Computed values

Calculations on a recoiling N atom in Si2N2O (sinoite structure, axes c < b < a, bonded to 3 Si, 200-atom cell at 0 K, kicked along [0.34 0.45 -1], 51° from pointing at a bonded neighbour, on a line that passes 1.3 Å from the Si atom 1.1 Å ahead, one trajectory after a recoil of 17.2 eV) with r2SCAN molecular dynamics yield a d_min(O–Si) reached in the cell of 1.54 angstrom and a minimum Si–Si pair separation r_min attained in the simulation box of 2.58 angstrom.